{"compound": "SrZnNiSi2N", "space_group": "F222", "method": "rVV10", "remark": "doubtful: it includes the strain energy of another functional's geometry", "ΔE_mix vs. I4/mmm SrNi2Si2N and I4/mmm SrZn2Si2N [meV atom⁻¹]": 23.2}
{"compound": "Sr2ZnNi3Si4N2", "space_group": "C222", "method": "DFT (LDA)", "remark": "doubtful: it includes the strain energy of another functional's geometry", "ΔE_mix vs. I4/mmm SrNi2Si2N and I4/mmm SrZn2Si2N [meV atom⁻¹]": -7.754}